crystal & case & theory & transition-state Bader charge of the reacting Si atom [e] & transition-state Bader charge of the reacting N atom [e] & transition-state Bader charge of the reacting C atom [e] & transition-state Bader charge of the reacting H atom [e] \\
\hline
low-cristobalite SiO$_{2}$(101) with 4.9 single silanol groups per square nanometre & reaction O-SiMe2(NMe2)* → O-SiHMe2* + MeN=CH2 (β-hydride elimination; following O-H* + SiMe2(NMe2)2 → O-SiMe2(NMe2)* + HNMe2; the grafted Si is bonded to one O of the surface), cell cross-section 1.63 nm² parallel to the surface & r2SCAN+rVV10 & 3.02 & -1.52 & 0.70 & -0.58 \\